First-principles data

ordered In0.75Ga0.25As (space group P-4m2), biaxial ε∥ = -0.75%, (110) plane by PBEsol (remark: without LO-TO splitting) => ω_max(Γ) 242 cm^-1
Te2As2S (space group R-3m) by LDA => E_f -0.12 eV atom⁻¹
MgZr3Pt2PdAl2 (space group Amm2) by r2SCAN+SOC (remark: doubtful: it includes the strain energy of another functional's geometry) => E_f -0.93 eV atom⁻¹
InGaB2N4 (space group I-42m) by PBEsol => average volume per atom 9.1 Å³ per atom
SrIn5 (space group P6/mmm) by OFR2 => density of electronic states g(E) within roughly 0.2 eV on either side of the Fermi level 0.490 states/eV per atom
Pt3Ag2 (space group P-3m1) by r2SCAN => E_f -0.03 eV atom⁻¹
In4P2AsSb (space group P3m1) by PBEsol+D3 => average volume per atom 27.6 Å³ per atom
PbSi5C6 (space group Pmm2) by r2SCAN => hole effective mass (harmonic mean over directions) 0.692 m0, G_VRH 167.5 GPa, E_VRH 393.0 GPa, Poisson's ratio (Hill) 0.173, longitudinal sound speed in the polycrystalline material 9.118 km s⁻¹
Pb4CoCuAg2N2 (space group I4/mmm) by HISS => density of electronic states g(E) within roughly 0.2 eV on either side of the Fermi level 0.303 states/eV per atom
M'-YTaO4 (space group P2/c), +3% shear strain between [010] and [100] by PET-MAD-S 1.6 (machine-learned potential) => lowest q = 0 optical phonon frequency ν_opt (minus sign if imaginary) 117.4 cm^-1
Cs2Li2SeTe (space group P4mm) by PBEsol => bulk modulus K 19 GPa
Ta3AlC2 MAX phase, under 8 GPa pressure by PET-MAD-S 1.6 (machine-learned potential) => lowest q = 0 optical phonon frequency ν_opt (minus sign if imaginary) 52.33 cm^-1
ZnIn2Se4 (space group R3m) by rVV10 => lowest q = 0 optical phonon frequency ν_opt (minus sign if imaginary) 22.91 cm^-1
Sc4Al3 (space group P6/mmm) by r2SCAN+rVV10 => E_f -0.37 eV atom⁻¹
WTaN2 (space group P3m1) by vdW-DF-cx => average volume per atom 12.3 Å³ per atom
La2Sc2Ge2N (space group I4/mmm) by PET-MAD-S 1.6 (machine-learned potential) => G_VRH 41.75 GPa, E_VRH 102.6 GPa, second-order elastic constant C11 141.2 GPa, second-order elastic constant C12 49.64 GPa, second-order elastic constant C13 29.16 GPa, second-order elastic constant C33 89.75 GPa